[r2SCAN+rVV10 with HSE06 band edges] Cu2MgSiS4 (010) (Pmn2_1)/MgTe2O5 (010) (Pbcn): valence band offset of the film with respect to the substrate = 0.888 eV, conduction band offset of the film with respect to the substrate = 0.723 eV
[r2SCAN+rVV10] copper gallium sulfide (101) (I-42d) covered by boron subphosphide (01-12) (R-3m): work of separation (WoS) = 1.98 J/m2, shortest interatomic distance across the interface = 1.83 Å, interface dipole = -0.136 eV
[r2SCAN+rVV10] silicon carbide (110) (F-43m) covered by gold (111) (Fm-3m): shortest interatomic distance across the interface = 2.18 Å, interface dipole = 0.222 eV
[r2SCAN+rVV10 with HSE06 band edges] Ba2ZrS4 (001) (I4/mmm)/bismuth vanadate (010) (C2/c): valence band offset of the film with respect to the substrate = 1.13 eV, conduction band offset of the film with respect to the substrate = -0.642 eV